At the r2SCAN shifted to the HSE06 gap level, trigonal MgIrTlH6 in P312, no. 149 shows a long-wavelength index of refraction of 2.22, an ε∞ of 4.91, a refractive index at 589 nm of 2.32, a long-wavelength Δn of 0.152, a birefringence Δn at 589 nm of 0.184 and an E_onset (direct absorption, α = 1/μm) of 3.56 eV.
According to r²SCAN, Zr2RuB6 in Pbam has a Re(ε) at 633 nm of 3.2 and an imaginary part of the dielectric function at 633 nm of 17.
At the r2SCAN shifted to the HSE06 gap level, Mg2InPaO6 in R3 shows a long-wavelength index of refraction of 1.92, an ε∞ of 3.69, a refractive index at 589 nm of 1.95, a long-wavelength Δn of 0.013, a birefringence Δn at 589 nm of 0.013 and an Abbe no. of 41.
At the r²SCAN level, K3Ca2OsO6 in C2/m shows an a-axis electron effective mass of 3.5 mₑ and an electron effective mass along [010] of 42 mₑ.